First-principles data

According to OFR2, ZrTi5Sn2 (space group I4/mmm) (remark: doubtful: the cell and its end members may not have kept one structure) has an alloy formation enthalpy from the Pm-3m parent compounds Ti3Sn and Zr3Sn of 20.84 meV/atom.